Q: What does DFT-r2SCAN give for CaSnBi<sub>2</sub>O<sub>8</sub> (space group Cmmm)?
A: The bulk modulus B<sub>0</sub> is 144 GPa.

Q: What does PET-OMAD-S (machine-learned potential) give for Li<sub>3</sub>Nb<sub>2</sub>S<sub>11</sub> (space group C2/c)?
A: The bulk modulus B<sub>0</sub> is 12 GPa.

Task: estimate the DFT-r2SCAN result for FeGa<sub>6</sub>Ge<sub>2</sub> (space group P-62m).
Answer: bulk modulus B<sub>0</sub> 82 GPa

Q: What does PET-OMAD-S (machine-learned potential) give for Cd4HgZnSe6 (space group P3m1)?
A: The bulk modulus B<sub>0</sub> is 52 GPa.

Task: estimate the DFT-PBEsol result for BaZn2Si (space group Pmmn).
Answer: bulk modulus B<sub>0</sub> 53 GPa

Q: What does DFT-PBEsol give for As<sub>4</sub>GeS<sub>8</sub> (space group F-43m)?
A: The bulk modulus B<sub>0</sub> is 45 GPa.

Q: What does DFT-PBEsol give for MgZn<sub>3</sub>C<sub>4</sub>N<sub>8</sub> (space group R-3m)?
A: The bulk modulus B<sub>0</sub> is 117 GPa.

Task: estimate the AM05 result for titanium orthosilicate (space group Cmmm).
Answer: bulk modulus B<sub>0</sub> 253 GPa